First-principles data

## Rb2SrPuBr6 (space group P21/c)
r²SCAN+U results
depth of the other spin channel's band edge below the valence band maximum: 4.38 eV
energy of the other spin channel's band edge above the conduction band minimum: 0.17 eV

## Rb$_{3}$CeSc$_{2}$Te$_{6}$ (space group C2/m)
r²SCAN+rVV10 results
depth of the other spin channel's band edge below the valence band maximum: 0.61 eV
energy of the other spin channel's band edge above the conduction band minimum: 0.04 eV

## SrCaCuF$_{6}$ (space group C2/c)
r²SCAN+U results
depth of the other spin channel's band edge below the valence band maximum: 0.54 eV
energy of the other spin channel's band edge above the conduction band minimum: 2.64 eV

## SrBiMnFeO$_{6}$ (space group R3)
r²SCAN+U results
depth of the other spin channel's band edge below the valence band maximum: 0.27 eV
energy of the other spin channel's band edge above the conduction band minimum: 0.41 eV

## C$_{22}$H$_{28}$MnN$_{6}$O$_{10}$S$_{2}$ (space group P-1)
r²SCAN+rVV10 results
depth of the other spin channel's band edge below the valence band maximum: 1.60 eV
energy of the other spin channel's band edge above the conduction band minimum: 0.00 eV

## Np(BH$_{4}$)$_{3}$ (space group Fm-3c)
r2SCAN meta-GGA results
depth of the other spin channel's band edge below the valence band maximum: 3.08 eV
energy of the other spin channel's band edge above the conduction band minimum: 0.71 eV

## Tl$_{2}$NiMn$_{2}$O$_{6}$ (space group R-3)
r²SCAN+U+rVV10 results
depth of the other spin channel's band edge below the valence band maximum: 0.08 eV
energy of the other spin channel's band edge above the conduction band minimum: 0.36 eV

## Sc2V2O7 (space group Fd-3m)
r²SCAN+U results
depth of the other spin channel's band edge below the valence band maximum: 1.11 eV
energy of the other spin channel's band edge above the conduction band minimum: 0.94 eV

## YMnCrO5 (space group P2_1/c, #14)
r²SCAN+U results
depth of the other spin channel's band edge below the valence band maximum: 1.35 eV
energy of the other spin channel's band edge above the conduction band minimum: 2.13 eV

## CsBiVI$_{6}$ (space group P312)
r²SCAN+U+rVV10 results
depth of the other spin channel's band edge below the valence band maximum: 0.80 eV
energy of the other spin channel's band edge above the conduction band minimum: 0.01 eV

## NiPdPuO$_{6}$ (space group P-31c)
r²SCAN+U results
depth of the other spin channel's band edge below the valence band maximum: 0.56 eV
energy of the other spin channel's band edge above the conduction band minimum: 0.43 eV

## Cu$_{2}$InF$_{6}$ (space group P-1)
r²SCAN+U results
depth of the other spin channel's band edge below the valence band maximum: 0.78 eV
energy of the other spin channel's band edge above the conduction band minimum: 0.49 eV

## C9H12CuN2O7 (space group P-1)
r²SCAN+rVV10 results
depth of the other spin channel's band edge below the valence band maximum: 0.04 eV
energy of the other spin channel's band edge above the conduction band minimum: 0.57 eV

## BaCrF6 (space group C2/m)
r²SCAN+U results
depth of the other spin channel's band edge below the valence band maximum: 1.25 eV
energy of the other spin channel's band edge above the conduction band minimum: 1.50 eV

## K3GdP2S8 (space group P21)
r²SCAN+rVV10 results
depth of the other spin channel's band edge below the valence band maximum: 0.04 eV
energy of the other spin channel's band edge above the conduction band minimum: 0.13 eV

## BiAm$_{3}$Sn$_{4}$O$_{14}$ (space group R-3m)
r2SCAN meta-GGA results
depth of the other spin channel's band edge below the valence band maximum: 2.27 eV
energy of the other spin channel's band edge above the conduction band minimum: 1.08 eV